| crystal | space group | system | theory | atomic volume [Å³ per atom] |
|---|---|---|---|---|
| NaICl2 | P63/mmc | - | WC | 32.6 |
| Ti2Se3 | R-3c | biaxial ε_∥ = +1%, (0001) plane | r2SCAN | 21.0 |
| Ti3Te2Se | R32 | - | r2SCAN+SOC | 19.9 |
| Rb2LuInI6 | Fm-3m | - | PBEsol | 46.8 |
| TiMo2Ru3 | P4/mmm | - | PET-OMAD-S (machine-learned potential) | 14.3 |
| Ti3VCr2N6 | C2/m | - | r2SCAN+rVV10 | 9.2 |
| Ba2MgCaSe4 | P2/m | - | SevenNet-l3i5 (machine-learned potential) | 29.9 |
| ordered In0.75Al0.25P | Pm | - | BEEF-vdW | 25.1 |